We ran the study of adsorption in BEEF-vdW (on RPBE's structures) on the (001) face of ordered Zr3Si2Se0.25S0.75 (P-1) (slab: large) and found that its BEEF-vdW ensemble spread of the O* binding energy is 0.32 eV.

When the (110) face of Ni2Co (Immm) is calculated with the study of adsorption in BEEF-vdW (on RPBE's structures), the BEEF-vdW ensemble spread of the O* binding energy is 0.20 eV.